Zn2SnO4 (P4122) with Ga replacing 12.5% of the Zn atoms, i.e. 3.1×10²¹ Ga atoms per cm³, r2SCAN cell dimensions of the dopant-free crystal, periodic neutral dopants on 6-coordinate sites with O ligands, local point group 2, spin-orbit effects excluded by HSE06 on r2SCAN geometries (remark: not checked against measurements; another form is close in energy, and other methods may prefer it) → EF relative to the CB edge 2.045 eV
1.4×10²¹ cm⁻³ Sn-doped InAlP2 (P-4m2 host, In-site dopant fraction 12.5%), ordered alloy, periodically repeated neutral dopants, lattice constants fixed at the undoped r2SCAN values, no SOC by HSE06 on r2SCAN geometries (remark: not checked against measurements; the sampled k-points may miss some valleys) → εF − εc for the undoped host with a jellium background at matched electron concentration 0.437 eV
GaSb (F-43m) with Te on 6.25% of the Sb sites (1.1×10²¹ cm⁻³), periodic array of neutral dopants, at the undoped r2SCAN+rVV10 lattice, no spin-orbit coupling by TASK on r2SCAN geometries (remark: not checked against measurements; the sampled k-points may miss some valleys) → εF − εc for the undoped host with a jellium background at matched electron concentration 0.682 eV